formula  functional  remark  result
Im-3m Fe(100) on P63/m Si3N4(10-10)  r²SCAN+rVV10 with HSE06 band edges  this method failed a lab check: a barrier's change between two metals on one substrate  n-SBH 3.65 eV; p-SBH 2.14 eV
Fm-3m TiN(100) on P63/mmc Li3P(0001)  r²SCAN+rVV10 with HSE06 band edges  this method failed a lab check: a barrier's change between two metals on one substrate  n-SBH -0.218 eV; p-SBH 1.50 eV
W(110) on CaWO4(001) (scheelite structure)  r²SCAN+rVV10 with HSE06 band edges  -  n-SBH 1.35 eV
Fd-3m YNi2(111) on Fm-3m Li2O(111)  r²SCAN+rVV10 with HSE06 band edges  this method failed a lab check: a barrier's change between two metals on one substrate  n-SBH 2.05 eV; p-SBH 4.62 eV